Simulation summary

We ran DFT-PBEsol on ordered WSi1.5Ge0.5 [Amm2] and found that its volume is 13.8 Å³ per atom.
We ran SevenNet-l3i5 (machine-learned potential) on Sn3Ge3P8 [R3] and found that its formation energy is 0.19 eV per atom.
When CrMoO4 [Cmm2] (+2% uniaxial strain parallel to [100]) is calculated with MACE-MPA-0 (machine-learned potential) (remark: doubtful: it relaxed to a cell whose proportions differ from the given one's by over 8%), the volume is 11.3 Å³ per atom.
Measurements on Bi (R-3m) find a bulk modulus of 31.5 GPa (300 K). We ran PET-MAD-S 1.6 (machine-learned potential) on simple cubic Bi [Pm-3m] and found that its bulk modulus is 47 GPa.